Crystal & Space group & System & Method & Remark & Surface energy [J/m²] \\
\hline
Nb$_{3}$WSi$_{8}$(010) surface & Immm & 12.2 Å film & MACE-MPA-0 (machine-learned potential) & - & 2.01 \\
B1 zinc oxide(001) surface & - & 13.0 Å film & PET-OMAD-S (machine-learned potential) & - & 0.68 \\
Ca$_{3}$BN$_{3}$(110) surface & P4/mmm & 5.0 Å film & GGA-PBE & doubtful: it includes the strain energy of another functional's geometry & 0.65 \\
InScNBi(11-20) surface & P3m1 & 3.6 Å film & PW91 & doubtful: it includes the strain energy of another functional's geometry & 0.07 \\